| formula | system | method | remark | ¹¹⁵In hyperfine A-tensor eigenvalue with the smallest absolute value [MHz] | ¹¹⁵In A-tensor principal component (middle in magnitude) [MHz] | largest-magnitude principal component of the indium-115 hyperfine interaction [MHz] |
|---|---|---|---|---|---|---|
| cubic In2O3 | Ti–Zn complex (Ti(In)–Zn(In)), charge +1, spin 1/2, on the In site with 6 O at a mean 2.19 Å and the In site with 6 O at a mean 2.19 Å, about C1 symmetry, nucleus: In with 6 O at 2.15 to 2.19 Å, 2.16 Å from the atom with the most spin | HSE06 hybrid DFT | a lower, rearranged state exists; the isotropic part lacks core polarization | -115 | -117 | -126 |